Calculated properties

At the optB88-vdW level, the (111) surface plane of cubic Nb (niobium) [No. 229] (6.6 Å thick film) shows a density of states within about 0.2 eV of the Fermi level of 1.001 states/eV per atom.
At the r²SCAN+rVV10 level, Sn2Si4C3Ge3 [Pmm2] shows a density of states within about 0.4 eV of the Fermi level of 0.046 states/eV per atom.
At the DFT (PBE) level, the (010) surface plane of monoclinic ordered Cd₀.₆Zn₀.₄S [No. 8] (6.0 Å thick film) shows a mean distance to the nearest neighbour of 2.389 Å, a distance between the film's outermost nuclei of 4.472 Å and a shortest distance between two atoms of 2.274 Å.
According to DFT (PBE), a (010)-oriented film of PdSn (film thickness ~8 Å) has a work function of 4.3 eV.
At the DFT (PBE) level, the (11-20) surface of TiNbCN [R3m] (7.7 Å film) shows a mean distance to the nearest neighbour of 2.075 Å, a distance between the film's outermost nuclei of 6.219 Å and a shortest distance between two atoms of 1.988 Å.
According to PBE+D3, a 2D form of trigonal ordered GaTe₀.₅Se₀.₅ [No. 156] (1 ML) (remark: doubtful) has an ionization potential of 5.4 eV.
According to DFT (LDA), the (100) surface plane of cristobalite silica [No. 92] (7.4 Å thick film) has an electron affinity of 2.6 eV. When SiO2 (amorphous) is measured, the electron affinity is 0.9 eV (298 K).
At the DFT (PBE) level, the (0001) surface plane of corundum-type indium(III) oxide [No. 167] (7.4 Å thick film) shows a calculated band gap of 1.5 eV. Experimentally, bulk In2O3 (corundum type, R-3c) has a band gap of 3.0 eV (approximate).